DFT results

crystal  symmetry  case  method  remark  result  experiment
Br|Si3|H at −2% strain with 25×10¹² electrons per cm²  -  -  Quantum ESPRESSO (PBE, charged gate)  -  electric-field-induced change in Eg 30 meV; gate voltage 1.92 V; capacitive equivalent thickness 1.37 nm  -
TlVO3·H2O  P21  -  DFT-r2SCAN  -  E_hull (compound itself excluded from the hull) 23 meV per atom  -
Zn2ScO2N  P-3m1  -  r2SCAN with spin-orbit coupling  -  valence-band-edge spin splitting calculated with r²SCAN 0.000 meV; Rashba spin-orbit coupling strength at the top of the valence band in r2SCAN 0.00 eV Å; conduction-band-edge spin splitting calculated with r²SCAN 0.000 meV; CBM Rashba splitting parameter calculated with r²SCAN 0.00 eV Å; valley splitting at the valence band maximum (r2SCAN) 0.000 meV  -
CrBrClF  P-1  -  r2SCAN+rVV10  -  V/N 21.0 Å³ per atom  -
CaNi3Zn2  P6/mmm  (10-10) slab  PET-MAD (on structures that it relaxed, not DFT)  -  Ea(NH3(g) dissociative adsorption, MLIP//MLIP) 0.00 eV; MLIP activation barrier Ea for dissociation of adsorbed NH3 at MLIP-optimized geometries 0.44 eV  -
B2 ScRh  -  (1 1 0) slab  DFT-PBE  -  E_surf 1.64 J m⁻²  -
Zr2Ru3Ir  P63/mmc  -  DFT-r2SCAN  -  density ρ 11.42 g/cm³; E_hull (compound itself excluded from the hull) 56 meV per atom; atomisation energy per atom 6.75 eV per atom; DOS at the Fermi level 0.84 per eV per atom  -
InOBr  P4/nmm  -  DFT-HSE06  -  calculated smallest direct gap 2.19 eV  -
LiLaSn  F-43m  (111) surface  DFT-PBE  may be polar  E_surf 0.63 J m⁻²  -
SiO2: α-quartz with 2 O and 2 H added, structure 2fdd81  -  -  DFT-r2SCAN  -  energy relative to the initial configuration -0.14 eV  -
Ge–50% Si alloy with boron doping of 10^20 cm⁻³, grown at 900 °C under a hydrogen partial pressure of 10^−2.5 bar and post-annealed at 400 °C  -  -  Ours   (r2SCAN)  -  common logarithm of the number of holes per cubic centimeter 20.00; supersaturation Δμ 0.245 eV  -
CsRh2Pb2  I4/mmm  (0 0 1) slab  DFT-PBE  -  WF 1.27 eV  -
CaBeSi  I41md  (1 1 0) slab  DFT-r2SCAN  -  E_surf 1.05 J m⁻²  -
NiRhSb2Te2  P21  (0 0 1) slab  RPBE  -  DFT (RPBE) adsorption energy for C* 4.15 eV; ΔE_ads(CH3) at the RPBE level 0.81 eV; E_ads(C) − E_ads(CH3) (RPBE) 3.34 eV  -
NdPdSb  P63/mmc  (10-12) slab  DFT-r2SCAN  -  WF 3.46 eV  -
Rh2MnPb  Fm-3m  -  DFT-r2SCAN  -  site magnetic moment (max.) 4.08 Bohr magnetons; Js 0.91 T; absolute value of the spin polarization at EF 58 %  saturation moment per atom = 1.03 μB (L2_1)